Simulation summary

harmonic transition-state theory on optB88-vdW//rev-vdW-DF2 run on decomposition of surface-bound AlHI to surface-bound AlH and iodine adatom on Cu(111) (remark: the same calculation in rev-vdW-DF2 missed its lab check on barriers) finished: log10 of the backward rate constant in s⁻¹ (300 °C, per site at unit coverages) = 11.9
harmonic transition-state theory on optB88-vdW//rev-vdW-DF2 run on surface reaction SiI₃OC(CH₃)(CHC(CH₃)(O))(ads) → acac(ads) + SiI₃(ads) on IrSi(011) with Si termination (lattice parameters b < a < c), acac: acetylacetonate (remark: the same calculation in rev-vdW-DF2 missed its lab check on barriers; only an estimate, as no saddle converged; further bonds break past the saddle) finished: log10 of the backward rate constant in s⁻¹ (300 °C, per site at unit coverages) = -0.9, log10 of the reaction probability per collision from the gas (300 °C) = 0.0
harmonic transition-state theory on RPBE//rev-vdW-DF2 run on NH₂* → NH* + H* on Mo(110) precovered with 12.5 × 10¹⁴ NH cm⁻², 1.12 nm² cell (remark: the layer rearranges into a higher form than its reference, and a lower one may exist; the barrier may be too high, as the path starts above the reactants' lowest state) finished: log10 of the backward rate constant in s⁻¹ (300 °C, per site at unit coverages) = 1.7
harmonic transition-state theory on rev-vdW-DF2 run on loss of one N atom from adsorbed CH₂C(CH)N to the surface, forming CH₂CCH* and N*, on Al-terminated CuAl₂(001) (θ phase) (remark: this method missed its lab check on barriers) finished: log10 of the backward rate constant in s⁻¹ (300 °C, per site at unit coverages) = -3.9